DFT results

a-InGaZnO4 obtained at a quenching rate of 270 K ps⁻¹, O atom (bonded to 1 In and 2 Ga; 2.82 Å from the defect) at an O vacancy holding one H (charge +1; as H on metal; the missing O was bonded to 2 In, 1 Ga and 1 Zn; nearest metals Ga at 1.8 Å, Zn at 2.2 Å, In at 2.6 Å, In at 2.8 Å and Ga at 3.3 Å); HSE06 on r2SCAN geometries (remark: such values missed their lab check; a learned potential made the glass; the sign means little, as η is near 1); quadrupole coupling C_Q of ¹⁷O: -5.24 MHz